Calculated properties

Calculations on Mg3Ag6Ga2 (space group C2/m) with r2SCAN yield an imaginary part of the interband dielectric function at 3 eV of 7.9 and an imaginary part of the interband dielectric function at 5 eV of 2.7.